Calculated properties

Calculations on a (001)-oriented surface of monoclinic PbSn2O6 [P21/c, No. 14] with r²SCAN yield a surface energy of 1.33 J/m2.
Calculations on a (131)-oriented surface of orthorhombic VW [Cmmm, No. 65] with GGA-PBEsol yield a surface energy of 3.20 J/m2.
With r²SCAN, we obtain for the (100) surface of SnMoO4 [Pnna] a surface energy of 0.31 J/m2.
With r2SCAN+rVV10, we obtain for the (210) surface of NaBiTe2 [Fd-3m] a surface energy of 0.43 J/m2.
With r²SCAN, we obtain for a (010)-oriented surface of orthorhombic SiC [Pnnm, No. 58] a surface energy of 3.21 J/m2. Measurements on SiC (hexagonal, P63mc) find a mean surface energy of 3 J/m².
Calculations on a (10-12)-oriented surface of trigonal Ta8MoGa2Sn [P-3m1, No. 164] with r²SCAN yield a surface energy of 1.95 J/m2.
With r²SCAN, we obtain for a (11-26)-oriented surface of hexagonal Zr2TaB6 [P6/mmm, No. 191] a surface energy of 2.63 J/m2.
Calculations on a (111)-oriented surface of triclinic CuGaGeSiAsP3 [P1, No. 1] with r²SCAN (remark: may be polar) yield a surface energy of 0.93 J/m2.
With r2SCAN+rVV10, we obtain for a (021)-oriented surface of monoclinic AuGeSiP3 [Cc, No. 9] a surface energy of 0.77 J/m2.
With r²SCAN, we obtain for a (11-20)-oriented surface of rhombohedral GaSiPN4 [R-3, No. 148] a surface energy of 2.25 J/m2.
With r²SCAN, we obtain for a (11-24)-oriented surface of hexagonal BAs [P63mc, No. 186] (remark: may be polar) a surface energy of 1.64 J/m2.
With r²SCAN, we obtain for a (101)-oriented surface of orthorhombic LiCrO2 [Pnma, No. 62] a surface energy of 1.19 J/m2.